Calculated properties

Q: What does GGA-PBE give for the (11-20) surface of CuPt-ordered InGaP2 (R3m) (6.1 Å film)?
A: The ionization potential is 5.31 eV.

Q: What does HSE give for Hf3ZrO8 (Pmm2)?
A: The calculated widest gap near the Fermi level is 6.135 eV and the calculated gap between filled and empty levels is 6.135 eV.

Q: What does GGA-PBEsol give for KScBr4 (Cmmm)?
A: The lowest optical phonon at the zone centre (negative if imaginary) is -25.13 cm⁻¹.

Q: What does r²SCAN give for the (010) surface of HfPtGe2 (Pmn21) (11.5 Å film)?
A: The density of states within about 0.2 eV of the Fermi level is 0.499 states/eV per atom.

Task: estimate the PET-OMat-S (machine-learned potential) result for a free-standing 2D crystal of Sn₄S₃Se (Pm, no. 6) (1-layer slab) (remark: doubtful: it includes the strain energy of another functional's geometry).
Answer: formation energy -0.43 eV per atom

Task: estimate the r²SCAN result for a cadmium-on-indium substitution (next to 4 As) in In₂GaPAs₂ (Imm2, no. 44) (substituted fraction x = 1/10) (remark: doubtful).
Answer: net spin moment of the cell 0.249 μB and largest spin moment on one atom 0.022 μB

Q: What does DFT-LDA give for a neutral tungsten-on-sulfur antisite defect in a sheet of tungsten sulfide (WS₂) (36-atom cell, W-rich growth conditions)?
A: The formation energy is 5.86 eV.

Q: What does DFT-LDA give for the (101̄0) surface of Fe2P-type Pd₂Ge (t_film = 11.5 Å)?
A: The surface energy is 1.73 J/m².

Task: estimate the GGA-PBEsol result for the (112̄0) surface of CoCuAl₃ intermetallic (P3m1, no. 156) (t_film = 4.0 Å).
Answer: mean distance to the nearest neighbour 2.398 Å, distance between the film's outermost nuclei 2.302 Å and shortest distance between two atoms 2.353 Å

Task: estimate the Stillinger-Weber (force field) result for Zn₅S₂Te₃ (R3m, no. 160).
Answer: elastic constant C44 26.65 GPa

Q: What does LAK give for a neutral missing tellurium atom (next to 1 In and 3 Li) in lithium indium telluride (LiInTe₂) (P3m1, no. 156) (pure-element reservoirs, 36-atom supercell) (remark: doubtful: it includes the strain energy of another functional's geometry)?
A: The formation energy is 0.70 eV.

Task: estimate the GGA-PBE result for the (001) surface of Al₄SiO₈ (C2/m, no. 12) (t_film = 14.8 Å).
Answer: surface energy 1.65 J/m²

Q: What does LAK give for the (0001) surface of beta-Si₃N₄ (t_film = 7.3 Å) (remark: doubtful: it includes the strain energy of another functional's geometry)?
A: The surface energy is 3.01 J/m².
In the lab, Si3N4 (phase not stated) shows a mean surface energy of 1.8 J/m² (clean powder surface).

Q: What does PET-OMat-S (machine-learned potential) give for the (11-20) surface of SrGe2 (P-3m1) (8.4 Å film)?
A: The surface energy is 0.64 J/m².

Q: What does GGA-PBE give for TiNbMo₂ intermetallic (Imm2, no. 44)?
A: The formation energy is -0.13 eV per atom.

Task: estimate the GGA-PBE result for the (112̄0) surface of lithium tantalum niobium oxide (Li₂TaNbO₆) (R3̄, no. 148) (t_film = 7.8 Å).
Answer: electron affinity 4.20 eV

Task: estimate the GGA-PBEsol result for the (001) surface of RuTe2 (Pa-3) (12.8 Å film).
Answer: ionization potential 4.88 eV

Task: estimate the DFT-LDA result for the (112̄0) surface of Al₅P₄As (R3m, no. 160) (t_film = 3.9 Å).
Answer: ionization potential 6.31 eV

Task: estimate the HSE06@PBE result for the (110) surface of CsTlClI (P4mm, no. 99) (t_film = 6.8 Å).
Answer: ionization potential 5.32 eV

Task: estimate the HSE06@PBE result for the (0001) surface of alpha-quartz SiO₂ (t_film = 9.1 Å).
Answer: electron affinity 4.23 eV
Experiment gives SiO2 (amorphous) an electron affinity of 0.9 eV (298 K).

Q: What does GGA-PBE give for cesium potassium tin chloride (CsKSnCl₆) (F4̄3m, no. 216)?
A: The volume is 32.1 Å³ per atom.

Task: estimate the DFT-LDA result for the (110) surface of scandium gallium nitride (Sc₃Ga₂N₅) (I4/mmm, no. 139) (t_film = 6.6 Å).
Answer: electron affinity 3.55 eV

Task: estimate the DFT-LDA result for a germanium-on-aluminum substitution in indium bismuth aluminum antimonide (In₃BiAlSb₃) (R3m, no. 160) (substituted fraction x = 1/4) (remark: doubtful: it includes the strain energy of another functional's geometry).
Answer: substitution energy 0.93 eV

Task: estimate the r2SCAN+D3(BJ)-ATM result for the (100) surface of InGaAl2N4 (I-4) (11.4 Å film).
Answer: electron affinity 4.42 eV

Q: What does HSEsol give for the (110) surface of coloradoite (HgTe) (t_film = 13.8 Å)?
A: The ionization potential is 5.30 eV.
Measurements on HgTe (F-43m) find an ionisation energy of 5.5 eV (photoelectric threshold).

Q: What does GGA-PBE give for the (001) surface of Cu₅Al intermetallic (P2/m, no. 10) (t_film = 6.3 Å)?
A: The density of states within about 0.2 eV of the Fermi level is 0.339 states/eV per atom.

Task: estimate the GGA-PBEsol result for molybdenum ruthenium nitride (MoRuN₂) (P6₃/mmc, no. 194).
Answer: lattice constant a 2.848 Å, lattice constant c 11.08 Å, density 9.605 g/cm³, mean distance to the nearest neighbour 2.129 Å and shortest distance between two atoms 2.107 Å

Q: What does PET-MAD-S 1.6 (machine-learned potential) give for titanium vanadium sulfide (TiVS₂) (Pmc2₁, no. 26)?
A: The volume is 14.5 Å³ per atom.

Task: estimate the PET-OMat-S (machine-learned potential) result for a neutral missing bismuth atom (site 3 of 4) in CsBi intermetallic (P2₁/c, no. 14) (32-atom cell, Cs-rich growth conditions).
Answer: formation energy 0.07 eV

Task: estimate the GGA-PBEsol result for hafnium zirconium titanium nitride (Hf₂ZrTi₂N₅) (C2/m, no. 12).
Answer: density of states within about 0.4 eV of the Fermi level 0.376 states/eV per atom

Task: estimate the GGA-PBE result for a neutral lithium interstitial defect in potassium sodium chloride (K₄NaCl₅) (C2/m, no. 12) (pure-element reservoirs, 30-atom supercell) (remark: doubtful: it includes the strain energy of another functional's geometry).
Answer: formation energy 1.89 eV

Q: What does DFT-LDA give for the (100) surface of SnSiGe2 (C2/m) (6.8 Å film, hydrogen-capped)?
A: The electron affinity is 4.34 eV.